{"formula": "CdZn2Te3", "sg": "Cc", "case": "(001) biaxial strain, ε = -0.75%", "xc": "DFT (r2SCAN)", "distance from Te to its farthest first-shell neighbor [Å]": 2.817, "out-of-plane strain normal to (001) [%]": 0.498}
{"formula": "LaTe2", "sg": "C2/m", "case": "under uniaxial strain of +0.75% in the [100] direction", "xc": "DFT (r2SCAN)", "distance from Te to its farthest first-shell neighbor [Å]": 3.356}
{"formula": "Ag2Ga2S3Te", "sg": "C2", "case": "(001) biaxial strain, ε = +3%", "xc": "hybrid DFT (HSE06)", "distance from Te to its farthest first-shell neighbor [Å]": 2.787, "out-of-plane strain normal to (001) [%]": -3.078}
{"formula": "CdZn3S3Te", "sg": "Cm", "case": "-1.5% uniaxial strain along [100]", "xc": "hybrid DFT (HSE06)", "distance from Te to its farthest first-shell neighbor [Å]": 2.707, "average transverse strain [%]": 0.490}